Within a fit to the RPA's screening (on r2SCAN's bands), ordered Li3Ba0.5Ca1.5PN4 (P-3m1, No. 164) is found to have a screening wavenumber of 1.34 Å⁻¹. Within r2SCANh, MgHfB2O6 (R-3, No. 148) is found to have a theoretical E_g of 6.51 eV. a (011)-oriented W2K2O7 surface (Cmce, No. 64) was studied in r²SCAN (remark: perhaps lowered by a distortion), where its γ_surf equals 0.39 J/m^2. Cs2Cu3O4 (C2/m) was studied in r2SCAN+U+rVV10 (remark: the magnetic order is undecided), where its maximum atomic magnetic moment μ_max equals 0.63 μB, its spontaneous magnetization equals 0.07 T and its absolute spin polarisation at the Fermi level equals 55 %. In2Ca3Si3O12 garnet was studied in HSE, where its theoretical E_g equals 5.66 eV. GaNiCoMn (P4_2/mmc, No. 131) was studied in r²SCAN, where its atomic volume equals 11.8 Å³ per atom. Within r2SCAN+rVV10, averaged at 300 K, ordered AlGe0.5Si0.5SbO6 (Cmm2, No. 35) is found to have a direction-averaged hole mass of 1.50 m_e. HgCa16Ba7Br48 (P3, No. 143) was studied in r2SCAN0, where its E_f equals -2.38 eV/atom. The (10-10) surface of KIrS2 (P-3m1) was studied in r²SCAN, where its ionisation energy equals 3.38 eV. A dilute O solute in Hf2Sc8N9 (P-1, No. 2) was studied in r²SCAN, where its ΔH_sol(O on N site) equals -6.57 eV, its enthalpy of solution of O substituting for N at the solubility limit equals 0.44 eV and its volume change per O atom substituting for N equals -1.2 Å3. Ti17O32 (I-4m2) was studied in r²SCAN, where its atomic volume equals 11.4 Å³ per atom. Al4Ni9Si12 (F-43m, No. 216) was studied in r²SCAN, where its cohesive energy E_c equals 4.93 eV/atom and its DOS at E_F equals 0.218 per eV per atom. Within r²SCAN, RuNiSb6 (Pn-3, No. 201) is found to have a crystal density of 7.53 g/cm3, a formation energy ΔE_cp relative to the most competing phases of -36 meV atom⁻¹ and a cohesive energy E_c of 3.49 eV/atom. Ge9Se16F4 (I-4, No. 82) was studied in r2SCAN+rVV10, where its magnetization M equals 0.00 μB/atom. Within r²SCAN, Ti11Si5 (Amm2) is found to have an atomic volume of 15.7 Å³ per atom. Within r²SCAN, a (01-18)-oriented WTiC2 surface (R3m, No. 160) is found to have a γ_surf of 2.89 J/m^2. CsAgHg2Si2Te6 (P-1) was studied in r2SCAN+rVV10, where its atomic volume equals 35.6 Å³ per atom. Al2MgSiN4 (Pmn2_1, No. 31) was studied in HSE, where its theoretical E_g equals 5.68 eV. Within r²SCAN, Mo9Ta4As4 (C2/m, No. 12) (non-spin-polarized) is found to have a crystal density of 10.99 g/cm3, a cohesive energy E_c of 5.73 eV/atom and a DOS at E_F of 0.554 per eV per atom. Within r²SCAN, NiLa3GeS7 (P1, No. 1) is found to have an atomic volume of 22.9 Å³ per atom. a (001)-oriented MgSi2O5 surface (Pbcn, No. 60) was studied in r²SCAN, where its γ_surf equals 0.98 J/m^2. Within r2SCAN+rVV10, a (110)-oriented VCuTl2Se4 surface (C2, No. 5) (remark: may be polar) is found to have a γ_surf of 0.40 J/m^2. Within r²SCAN, Ni16Zr6Ge7 (Fm-3m, No. 225) is found to have a shear modulus G of 91 GPa and a Young's modulus E of 236 GPa. V2Ca4O9 (P2_1/c, No. 14) was studied in r²SCAN, where its crystal density equals 3.27 g/cm3, its formation energy ΔE_cp relative to the most competing phases equals 34 meV atom⁻¹ and its cohesive energy E_c equals 5.94 eV/atom.